First-principles data

Q: What does r2SCAN+rVV10 give for Gd-doped, O-deficient tetragonal Hf$_{0.5}$Zr$_{0.5}$O$_2$ (P42/nmc) with Gd on 12.5% of cation sites and compensating vacancies on 3.12% of O sites (clamped to the polar phase's (111) plane at +2% biaxial strain, in its own lowest orientation, one quasi-random Hf14Zr14Gd4O62 cell) (remark: the tetragonal cell is distorted, and is tetragonal only on average)?
A: The average Bader charge of Hf is 2.73 e.

Task: estimate the r2SCAN+rVV10 result for nitrogen-doped polar orthorhombic Hf$_{0.5}$Zr$_{0.5}$O$_2$ (space group Pca2_1), N on 3.12% of anion sites, compensating V_O on 1.56% of O sites (clamped to the polar phase's (001) plane at 0% biaxial strain, in its own lowest orientation, one quasi-random Hf16Zr16O61N2 cell).
Answer: average Bader charge of Hf 2.72 e, average Bader charge of Zr 2.67 e, average Bader charge of O -1.36 e and average Bader charge of N -1.71 e

Q: What does r2SCAN+rVV10 give for P42/nmc Hf$_{0.5}$Zr$_{0.5}$O$_2$ with S replacing 1.56% of the anions (stress-free, one quasi-random Hf16Zr16O63S cell)?
A: The average Bader charge of Hf is 2.73 e, the average Bader charge of Zr is 2.68 e, the average Bader charge of O is -1.36 e and the average Bader charge of S is -1.17 e.

Q: What does r2SCAN+rVV10 give for polar orthorhombic (Pca21) Hf0.5Zr0.5O2 with La on 6.25% of the cation sites, Ce on 3.12% of the cation sites and compensating vacancies on 1.56% of the O sites (stress-free, one quasi-random Zr15Hf14La2CeO63 cell)?
A: The average Bader charge of Hf is 2.73 e.